Calculated properties

Compound; Space group; Case; Theory; Remark; Result
BMg3N3; P63/mmc; Cr_B, 1 of 8 replaced; DSH; doubtful: the result may have an error that comes from the set-up or the analysis; maximum local spin moment 2.464 μ_B
Cd2Hg4SSe5; P1; -; MACE-MPA-0+D3(BJ) (machine-learned potential); -; enthalpy of formation -0.32 eV atom⁻¹